| compound | symmetry | case | theory | result |
|---|---|---|---|---|
| Y3ScO4(O2)2 | C2/m | (001) surface | r2SCAN+rVV10 | ionization potential (IP) 5.58 eV |
| ordered Hf0.3125Ti0.6875O2 | I-4m2, no. 119 | - | r2SCAN+rVV10 | shear modulus 53 GPa; tensile modulus 147 GPa |